DFT results

At the PBE level, a 2D sheet of ReS₄W (+1% in-plane uniaxial strain perpendicular to the shortest lattice vector) shows a density of states within about 0.2 eV of the Fermi level of 0.435 states/eV per atom.

At the r2SCAN+rVV10 level, orthorhombic Al₃Ni₅ in Cmmm (biaxially strained by -3% in the (001) plane) (remark: doubtful: the k-mesh, or the interpolation on it, may be too coarse) shows a density of states within about 0.2 eV of the Fermi level of 0.471 states/eV per atom.

At the PBE+D3(BJ) level, hexagonal Br₂MoP₂W in P6̄m2 (with the lattice vectors of WMoP₂Cl₂) shows a density of states within about 0.2 eV of the Fermi level of 0.763 states/eV per atom.

According to LDA (VWN), orthorhombic CoFe₂Mn in Pmmm has a density of states within about 0.2 eV of the Fermi level of 1.985 states/eV per atom, a mean Fermi velocity of 2.302 10⁵ m/s and a largest spin moment on one atom of 0.000 μB.